Simulation summary

| Compound | Case | Functional | Remark | Bader charge of Mo (ground state) [e] | Bader charge of Mo (with the core hole, counting its charge) [e] |
|---|---|---|---|---|---|
| bare Mo(110) | surface Mo atom (bonded to 10 Mo, and to Cl and Ta of the adsorbate; level with the adsorbate-free surface's top heavy atom; one of 2 alike) beside intact adsorbed TaCl5, coverage 0.89 per nm² | r2SCAN on r2SCAN+rVV10 geometries | at best metastable, as a reacted form is lower | 0.04 | -0.42 |